DFT results

crystal; functional; remark; result
Al–B–O glass (31.6 at.% Al, 8.4 at.% B and 60 at.% O); r2SCAN+rVV10; "a learned potential made the glass; this method failed its lab check; its conductivities tend to be low"; "kAF (T = 100 K) 0.503 W/(m·K); kAF (T = 150 K) 0.793 W/(m·K); kAF (T = 200 K) 1.02 W/(m·K); kAF (T = 250 K) 1.19 W/(m·K); kAF (T = 400 K) 1.47 W/(m·K); kAF (T = 500 K) 1.57 W/(m·K)"
SiN0.562 glass (mass density 2.281 g cm⁻³); r2SCAN+rVV10; "a learned potential made the glass; this method failed its lab check; its conductivities tend to be low"; "kAF (T = 100 K) 0.381 W/(m·K); kAF (T = 150 K) 0.548 W/(m·K); kAF (T = 200 K) 0.656 W/(m·K); kAF (T = 250 K) 0.727 W/(m·K); kAF (T = 400 K) 0.834 W/(m·K); kAF (T = 500 K) 0.866 W/(m·K)"
amorphous Si23Se77; r2SCAN+rVV10; "a learned potential made the glass; this method failed its lab check; its conductivities tend to be low"; kAF (T = 600 K) 0.144 W/(m·K)
amorphous Ge40As25S35; r2SCAN+rVV10; "a learned potential made the glass; this method failed its lab check; its conductivities tend to be low"; "kAF (T = 100 K) 0.206 W/(m·K); kAF (T = 150 K) 0.227 W/(m·K); kAF (T = 200 K) 0.236 W/(m·K); kAF (T = 250 K) 0.240 W/(m·K); kAF (T = 400 K) 0.246 W/(m·K); kAF (T = 500 K) 0.248 W/(m·K)"
Si–Al–O–N glass (22 at.% Si, 15.9 at.% Al, 51 at.% O and 11.2 at.% N); r2SCAN+rVV10; "a learned potential made the glass; this method failed its lab check; its conductivities tend to be low"; "kAF (T = 100 K) 0.469 W/(m·K); kAF (T = 150 K) 0.708 W/(m·K); kAF (T = 200 K) 0.883 W/(m·K); kAF (T = 250 K) 1.01 W/(m·K); kAF (T = 400 K) 1.24 W/(m·K); kAF (T = 500 K) 1.31 W/(m·K)"
amorphous Al56Si44 oxynitride with 5% N; r2SCAN+rVV10; "a learned potential made the glass; this method failed its lab check; its conductivities tend to be low"; kAF (T = 600 K) 1.38 W/(m·K)
amorphous Ge7Se68S25; r2SCAN+rVV10; "a learned potential made the glass; this method failed its lab check; its conductivities tend to be low"; kAF (T = 600 K) 0.129 W/(m·K)
GeSbSeS glass (atomic ratio Ge:Sb:Se:S = 23:29:24:24); r2SCAN+rVV10; "a learned potential made the glass; this method failed its lab check; its conductivities tend to be low"; kAF (T = 600 K) 0.166 W/(m·K)
Ta–Hf–O glass (19.5 at.% Ta, 10.5 at.% Hf and 69.9 at.% O); r2SCAN+rVV10; "a learned potential made the glass; this method failed its lab check; its conductivities tend to be low"; kAF (T = 600 K) 0.820 W/(m·K)
Zn–Sn–O glass (22.4 at.% Zn, 18.4 at.% Sn and 59.2 at.% O); r2SCAN+rVV10; "a learned potential made the glass; this method failed its lab check; its conductivities tend to be low"; "kAF (T = 100 K) 0.463 W/(m·K); kAF (T = 150 K) 0.607 W/(m·K); kAF (T = 200 K) 0.704 W/(m·K); kAF (T = 250 K) 0.771 W/(m·K); kAF (T = 400 K) 0.873 W/(m·K); kAF (T = 500 K) 0.903 W/(m·K)"
amorphous Si77Zr23 oxide; r2SCAN+rVV10; "a learned potential made the glass; this method failed its lab check; its conductivities tend to be low"; kAF (T = 600 K) 0.923 W/(m·K)
Ti–Al–Te–O glass (17.2 at.% Ti, 6.9 at.% Al, 10.3 at.% Te and 65.5 at.% O); r2SCAN+rVV10; "a learned potential made the glass; this method failed its lab check; its conductivities tend to be low"; kAF (T = 600 K) 1.01 W/(m·K)